DFT (r2SCAN) predicts that YHfRh2 [P4/mmm] has a volume-normalized absorption cross section of a small nanosphere in water (400–700 nm) of 19 μm²/μm³ and a volume-normalized absorption cross section of a small nanosphere in water (700–1350 nm) of 8.0 μm²/μm³.